Computed values

monoclinic InGaZnO4 [#10], Zn-site vacancy adjacent to a Ga antisite on the Zn site, Ga/Zn row ordering, q = 0, S = 1/2, near-Cs symmetry / PBEsol on HSE06 geometries (remark: this charge is never the stable one) / net spin on all the Ga atoms: -0.01 electrons / net spin on all the In atoms: -0.01 electrons / net spin on all the O atoms: 0.98 electrons / net spin on all the Zn atoms: 0.04 electrons
GaN, N interstitial, charge q = +1, electron spin 1, symmetry ≈ Cs / DD-PBE0 on HSE06 geometries / net spin on all the Ga atoms: 0.16 electrons / net spin on all the N atoms: 1.84 electrons